DFT results

Compound, Case, Functional, Remark, Result
fully passivated Ge(100)-2×1 with one OH on each dimer atom along one side of the row and one H on each along the other, "band of the Hf-N stretch of N bonded to two C and Hf (mixed with the rock of CH3 bonded to N; symmetric N-C stretch of CH3 bonded to N; 2 modes per cell) at the reacting site after the step O-H* + Hf(NMe2)4 → O-Hf(NMe2)3* + HNMe2, 1.3 nm² supercell", r2SCAN+rVV10, the product may have lower forms, harmonic wavenumber of the band's lowest mode 508 cm-1; harmonic wavenumber of the band's highest mode 538 cm-1; harmonic wavenumber (as seen by a field normal to the surface) 528 cm-1; harmonic wavenumber (as seen by a field parallel to the surface) 513 cm-1
uncovered (111) face of aluminum, "band of the bend of CH bonded to two C and Ru (mixed with the C-C stretch of CH bonded to two C and Ru; the highest in wavenumber of 6 such; 2 modes per cell) at the reacting site after the step RuCp2 → Ru(C5H5)* + C5H5*, 1.1 nm² supercell", r2SCAN+rVV10, such values missed their lab check in r2SCAN+rVV10; the product may have lower forms, harmonic wavenumber of the band's lowest mode 1432 cm-1; harmonic wavenumber of the band's highest mode 1440 cm-1
α-cristobalite SiO2(101) with a single-silanol density of 4.9 nm⁻², "band of the torsion of OH bonded to Si (2 modes per cell) at the reacting site after the step O-H* + MoCl5 → O-MoCl4* + HCl, 1.6 nm² supercell", r2SCAN+rVV10, "such values missed their lab check in r2SCAN+rVV10; the product may have lower forms; less sure, as it couples to atoms that were held", harmonic wavenumber of the band's lowest mode 471 cm-1; harmonic wavenumber of the band's highest mode 500 cm-1
"bare Si(100), with buckled dimers (p(2×2))", "band of the Hf-N stretch of N bonded to two C and Hf (mixed with the rock of CH3 bonded to C; 2 modes per cell) at the reacting site after the step Hf(NEtMe)4 → Hf(NEtMe)3* + NEtMe*, 1.2 nm² cell", r2SCAN+rVV10, the product may have lower forms, harmonic wavenumber of the band's lowest mode 576 cm-1; harmonic wavenumber of the band's highest mode 584 cm-1
"AlN(10-10), with one OH on each top Al and one H on each top N", "band of the O-H stretch of weakly hydrogen-bonded OH bonded to Al (4 modes per cell) at the reacting site before the step O-H* + MoO2Cl2 → O-MoO2Cl* + HCl, 0.9 nm² cell", r2SCAN+rVV10, -, harmonic wavenumber of the band's lowest mode 3751 cm-1; harmonic wavenumber of the band's highest mode 3760 cm-1
bare (010) surface of β-Ga2O3, "band of the rock of CH3 bonded to Si (mixed with the antisymmetric Si-C stretch of CH3 bonded to Si; the 3rd highest in wavenumber of 3 such; 2 modes per cell) at the reacting site after the step SiMe3(NMe2) → SiMe3* + NMe2*, 1.4 nm² supercell", r2SCAN+rVV10, such values missed their lab check in r2SCAN+rVV10; the product may have lower forms, harmonic wavenumber of the band's lowest mode 672 cm-1; harmonic wavenumber of the band's highest mode 691 cm-1
"β-Si3N4(0001) (NH2: 6.0 nm⁻², NH: 6.0 nm⁻²)", "band of the scissor of NH2 bonded to Hf and Si (mixed with the scissor of NH2 bonded to Hf; 4 modes per cell) at the reacting site before the step N-HfCl2(NH2)* + NH3 → N-HfCl(NH2)2* + HCl (earlier: HfCl4 binds at N-H and loses Cl as HCl, then NH3 replaces the grafted group's Cl with NH2, releasing HCl), 1.5 nm² supercell", r2SCAN+rVV10, such values missed their lab check in r2SCAN+rVV10, harmonic wavenumber of the band's lowest mode 1527 cm-1; harmonic wavenumber of the band's highest mode 1574 cm-1; harmonic wavenumber (as seen by a field normal to the surface) 1547 cm-1; harmonic wavenumber (as seen by a field parallel to the surface) 1563 cm-1